Calculations on a top Zr atom (originally bonded to 6 F; already out on the surface, 6.4 Å from its lattice site) carrying 3 C2H5 (the surface has 3 F fewer) on surface-fluorinated monoclinic ZrO₂(1̄11) (F coverage: 18.0 atoms/nm²) (in a rebuilt form of the surface, 1.33 nm² cell) with r2SCAN+rVV10 (remark: the surface has many rebuilt forms, and lower ones may exist; the surface is metastable, as it has a lower form) yield a Zr Bader charge of 2.33 e, a Q_Bader(ligands, total) of -1.47 e, an outward displacement Δz of the zirconium atom of 0.04 angstrom, a length of the shortest bond between Zr and a surface atom of 2.23 angstrom and a number of remaining Zr–surface bonds of 3.
With rev-vdW-DF2, we obtain for an ordered monolayer of the amine C10H6F17N (R-NH2 → RNH2*, R = 1H,1H,2H,2H-perfluorodecyl) on clean Co(0001) (3.17 molecules per nm², 1 per cell) (remark: not checked against measurements) an average reaction energy per adsorbate (uncoated surface and gas as reference, negative = favourable) of -1.59 eV, an energy change per unit area on reaction of the gas with the uncoated surface (negative if energy is released) of -5.0 eV/nm² and a WF of the uncoated surface of 5.23 eV.
With r2SCAN+rVV10 on rescaled r2SCAN geometries, we obtain for boron trapped by the scandium vacancy in cubic AlSc (space group Pm3̄m) (B next to 4 Al and 3 Sc) (remark: not checked against measurements; a site further from the vacancy may bind it more) an interstitial B–vacancy binding energy without zero-point correction (positive = attractive) of -0.39 eV and a zero-point-corrected vacancy binding energy E_bind of interstitial B (ZPE from r2SCAN, positive when binding is favorable) of -0.34 eV.
Calculations on the N-F pair (N_O–F_O) in α-alumina (charge -1, spin 1/2, about C1 symmetry, nucleus: F with 3 Al at 1.75 to 2.10 Å, part of the defect, 2.41 Å from the atom with the most spin) with PBEsol on HSE06 geometries (remark: this charge is never the stable one; in a test radical the isotropic part was over 25% off the all-electron value) yield a Fermi contact hyperfine constant for ¹⁹F of 1563 MHz and an anisotropic hf coupling A_aniso of ¹⁹F (A∥ = A_iso + 2A_aniso) of 71.0 MHz.
Calculations on an O vacancy with added F near the interface of SiO2 on the polar faces of GaN (1.4 Å into the amorphous SiO2 from interface 2, the N face, (000-1), of GaN against SiO2) with hybrid DFT (HSE06) (remark: one site in one model; one charge is only metastable; its depth differs with its charge; this method missed its lab check) yield a +1/-1 trap level above the GaN valence band edge of 3.41 eV.
Calculations on the step N₂H₄* → NH₂NH* + H* on DMPD-precovered Ru(101̄5) (1.2 DMPD/nm²) (1.69 nm² cell, dmpd: 2,4-dimethylpentadienyl) with rev-vdW-DF2 (remark: this method missed its lab check on clean surfaces' barriers; any barrier to entering the layer is left out) yield an apparent activation energy relative to the gas-phase reactant of -1.09 eV.
With DFT (PBEsol), we obtain for rutile TiO₂ codoped with 3 P_Ti and 1 Li_Ti per 16 f.u. (lowest arrangement found, stress-free, space group P1, the ideal rutile cell's axes a ≤ b) (remark: not checked against measurements; the rutile cell can't hold a distortion that may lower it; the cell is polar, so this may be a frozen ferroelectric's response; undoped rutile TiO2 comes out much too soft; includes local shifts around the defects) an ionic polarisation (point-charge model, formal valences) of 40.9 μC/cm².
With r2SCAN+rVV10, we obtain for the etch step (*Si)(*SiF)2SiF + H(g) → Si-H-Si, with the radical bridging the two atoms whose bond has parted (H• breaking the Si-Si chain bond) on (110) surface of silicon with every outermost atom terminated by a single fluorine atom (1.25 nm² cell) (remark: not checked against measurements) an E_rxn (product minus isolated reactants) of -0.44 eV.
With HSE06//r2SCAN+rVV10, we obtain for a single In adatom on bare wurtzite ZnO(10-10) (remark: the same calculation in r2SCAN+rVV10 missed its lab check on barriers; the program warned about an electronic state) a ΔE_hop, easy direction of 0.124 eV and an adatom migration barrier for hopping in the second most favorable direction of 1.373 eV.
Calculations on an O atom (bonded to 1 In and 2 Ga at 1.83 to 2.16 Å) in amorphous In-Ga-Zn-O (In:Ga:Zn = 1:4:1) (defect-free, quenched sample 7) with r2SCAN with semicore states (remark: such values missed their lab check; a learned potential made the glass) yield an electric quadrupole coupling constant C_Q of the O-17 nucleus of 4.74 MHz.
Calculations on HNMe2 adsorbed on bare tetragonal W2N(001), of the β-Mo2N type (coverage 0.68 per nm², intact) with r2SCAN+rVV10 (remark: the surface is metastable, as it has a lower form) yield a sum of the net atomic Bader charges over the adsorbate of 0.02 e and a ΔWF on adsorption of -0.58 eV.
Calculations on O_i near the interfaces of the Hf₀.₅Zr₀.₅O₂/SiO₂/Si(001) stack (1.5 Å into the amorphous SiO2 from interface 2, the first interface of SiO2 with Hf0.5Zr0.5O2, bonded to 1 O + 1 Si at charge 0, bonded to 2 Si at charge -2, Fermi level at the VBM of Si, against O2 molecules) with HISS (remark: one site in one model; not converged with the cell's size; not checked against measurements) yield a ΔEf, charge state -2 of 0.47 eV.
With PBE0-D3(BJ) on r2SCAN+rVV10 geometries, we obtain for the reaction Si-N + CH3OH → Si-OCH3 + H-N of one molecule with one Si-N bond in Si₂N₂O in non-crystalline form (at one 1.69 Å bond picked as typical, with the attacked Si bonded to 1 O and 3 N, and the leaving N to 3 Si at angles of 90° and 156° to the bond) (remark: barely checked against measurements; a learned potential made the glass; probably about 0.2 eV too low, to judge by coupled cluster on molecules; the attacked bond doesn't fully break) a transition-state energy relative to the gas-phase molecule and pristine glass of 3.07 eV.
With RPBE//rev-vdW-DF2, we obtain for the reaction Si3H8* → SiH3SiHSiH3* + H* on Si-terminated PtSi(011) (axes b < a < c) precovered with 3.8 CH2CHCH2 per nm² (1.58 nm² cell) (remark: not checked against measurements) a reaction energy with each species adsorbed separately of -0.12 eV.
Calculations on the H-vacancy pair (Hᵢ–V_Si) in β-silicon nitride (net spin 0 μB at charge +1 and 1 μB at charge 0, in a metastable form at charge 0) with DFT (r2SCAN) (remark: the same atoms are lower as another defect; the spin is unsure; such values missed their lab check) yield a structural relaxation energy of the q = +1 state from the atomic positions of the q = 0 state of 1.23 eV, a Huang–Rhys factor S for relaxation in charge state +1 from the geometry of charge state 0 of 19, an effective mode energy in charge state +1, one-dimensional +1/0 configuration coordinate of 60 meV, a structural relaxation energy of the q = 0 state from the atomic positions of the q = +1 state of 1.23 eV, a Huang–Rhys factor S for relaxation in charge state 0 from the geometry of charge state +1 of 18 and an effective mode energy in charge state 0, one-dimensional +1/0 configuration coordinate of 64 meV.
Calculations on an In atom (bonded to 6 O; 3.91 Å from the defect) at interstitial H (charge -1; as H on metal; nearest metals In at 1.7 Å, In at 3.0 Å, Ga at 3.1 Å, Ga at 3.3 Å and Ga at 3.6 Å) in amorphous In-Ga-Zn-O (In:Ga:Zn = 2:3:1) with DFT (r2SCAN) (remark: such values missed their lab check, which had only other elements; a learned potential made the glass; usually not the lowest form at this charge) yield an indium-115 quadrupolar coupling C_Q of -86 MHz and an asymmetry parameter of the nuclear quadrupole interaction of 0.86.